non-crystalline SiO₂ of normal mass density from a bond-switching simulation, one triplet O2 molecule, most favorable site in one cell, center to nearest glass atom 3.25 Å before insertion, shortest contact after insertion 3.19 Å for O–O, no thermal motion
functional: r2SCAN+rVV10
remark: the glass is a bond-switching model; the search can miss sites where the gas takes an electron or reacts
maximum guest harmonic frequency in the frozen-host approximation: 1630 cm^-1
rigid-host harmonic frequency ω of guest mode 2 (in descending order of frequency): 80 cm^-1
3rd highest guest harmonic frequency in the frozen-host approximation: 50 cm^-1
4th highest guest harmonic frequency in the frozen-host approximation: 50 cm^-1
5th highest guest harmonic frequency in the frozen-host approximation: 40 cm^-1

SiCO glass without hydrogen (carbon content 9 at.%, represented by Si₄₂C₁₀O₆₄), one H2 molecule, at one cell's lowest site, centred 3 Å from the nearest atom of the undisturbed glass, closest contacts H to O 2.71 Å and H to O 2.80 Å, at rest
functional: r2SCAN+rVV10
remark: the glass is a bond-switching model
maximum guest harmonic frequency in the frozen-host approximation: 4360 cm^-1
rigid-host harmonic frequency ω of guest mode 2 (in descending order of frequency): 300 cm^-1
3rd highest guest harmonic frequency in the frozen-host approximation: 260 cm^-1
4th highest guest harmonic frequency in the frozen-host approximation: 200 cm^-1
5th highest guest harmonic frequency in the frozen-host approximation: 180 cm^-1

amorphous Si4O5N2, one CH4 molecule, at one cell's lowest site, centred 2.63 Å from the nearest atom of the undisturbed glass, closest contact H to O 2.17 Å, at rest
functional: r2SCAN+rVV10
remark: a learned potential made the glass
maximum guest harmonic frequency in the frozen-host approximation: 3230 cm^-1
rigid-host harmonic frequency ω of guest mode 2 (in descending order of frequency): 3180 cm^-1
3rd highest guest harmonic frequency in the frozen-host approximation: 3140 cm^-1
4th highest guest harmonic frequency in the frozen-host approximation: 3040 cm^-1
5th highest guest harmonic frequency in the frozen-host approximation: 1560 cm^-1
6th highest guest harmonic frequency in the frozen-host approximation: 1560 cm^-1

porous OSG low-k dielectric (SiCOH) with Si:CH3 = 3:2 (represented by Si₂₇C₁₈O₄₅H₅₄), one CO2 molecule, transition state with closest guest–host pair O···H at 2.64 Å, in one cell's bottleneck centred 2.5 Å from the nearest atom of the glass without the guest
functional: r2SCAN+rVV10
remark: the glass is a bond-switching model; one of the path's saddles is unconfirmed, so the barrier may be too low
7th highest guest harmonic frequency in the frozen-host approximation: 40 cm^-1
8th highest guest harmonic frequency in the frozen-host approximation: 30 cm^-1

hydrogenated amorphous silicon carbonitride (SiCN:H) with 21% H (modelled as Si46N32C26H28), one CH4 molecule, at one cell's bottleneck, in a ring of 8 Si, 4 C and 4 N atoms, centred 1.51 Å from the nearest atom of the undisturbed glass, closest contact H to H 1.81 Å, at the transition state
functional: r2SCAN+rVV10
remark: the glass is a bond-switching model; for the intact gas, which may also react with the glass
13th highest guest harmonic frequency in the frozen-host approximation: 270 cm^-1
14th highest guest harmonic frequency in the frozen-host approximation: 180 cm^-1

methylated silica glass (SiCOH) with equal numbers of methyl groups and Si atoms (simulation cell Si₂₂C₂₂O₃₃H₆₆), one CO2 molecule, transition state with closest guest–host pair O···H at 2.48 Å, in one cell's bottleneck centred 1.48 Å from the nearest atom of the glass without the guest
functional: r2SCAN+rVV10
remark: the glass is a bond-switching model
maximum guest harmonic frequency in the frozen-host approximation: 2410 cm^-1
rigid-host harmonic frequency ω of guest mode 2 (in descending order of frequency): 1360 cm^-1
3rd highest guest harmonic frequency in the frozen-host approximation: 630 cm^-1
4th highest guest harmonic frequency in the frozen-host approximation: 630 cm^-1
5th highest guest harmonic frequency in the frozen-host approximation: 150 cm^-1
6th highest guest harmonic frequency in the frozen-host approximation: 130 cm^-1

organosilicate glass (SiCOH) with one methyl group to three Si (modelled as Si30C10O55H30), one HCl molecule, at one cell's lowest site, centred 2.85 Å from the nearest atom of the undisturbed glass, closest contact H to O 1.98 Å, at rest
functional: r2SCAN+rVV10
remark: the glass is a bond-switching model
maximum guest harmonic frequency in the frozen-host approximation: 2740 cm^-1
rigid-host harmonic frequency ω of guest mode 2 (in descending order of frequency): 430 cm^-1
3rd highest guest harmonic frequency in the frozen-host approximation: 330 cm^-1
4th highest guest harmonic frequency in the frozen-host approximation: 90 cm^-1
5th highest guest harmonic frequency in the frozen-host approximation: 40 cm^-1

borophosphosilicate glass with three B and two P to 14 Si (modelled as Si28B6P4O75), one CO molecule, at one cell's lowest site, centred 2.84 Å from the nearest atom of the undisturbed glass, closest contact O to O 2.89 Å, at rest
functional: r2SCAN+rVV10
remark: the glass is a bond-switching model
maximum guest harmonic frequency in the frozen-host approximation: 2190 cm^-1
rigid-host harmonic frequency ω of guest mode 2 (in descending order of frequency): 170 cm^-1
3rd highest guest harmonic frequency in the frozen-host approximation: 140 cm^-1
4th highest guest harmonic frequency in the frozen-host approximation: 120 cm^-1
5th highest guest harmonic frequency in the frozen-host approximation: 80 cm^-1
6th highest guest harmonic frequency in the frozen-host approximation: 40 cm^-1